Simulation summary

Y6IrO12 (R-3), (10-11) surface, ending in O over O and Y
functional: DFT-r2SCAN
height of occupied surface states above the valence-band maximum (VBM): 0.41 eV
direction-averaged surface stress (tensile positive): -1.1 N/m

MgFeAlO4(110) surface (P4122, no. 91), a half-occupied layer of Mg termination above FeAlO3
functional: r2SCAN+U
height of occupied surface states above the valence-band maximum (VBM): 0.68 eV
direction-averaged surface stress (tensile positive): 1.4 N/m

C7H5LaO7S(1-10) surface (P-1, no. 2), 2 H (out of 3 H) termination above H (out of 3 H) and CHO2
functional: r2SCAN+rVV10
height of occupied surface states above the valence-band maximum (VBM): 0.30 eV
direction-averaged surface stress (tensile positive): 0.4 N/m

indium monoxide(001) surface (I4/mmm, no. 139), In termination above 2 O
functional: DFT-r2SCAN
height of occupied surface states above the valence-band maximum (VBM): 0.55 eV
direction-averaged surface stress (tensile positive): -1.4 N/m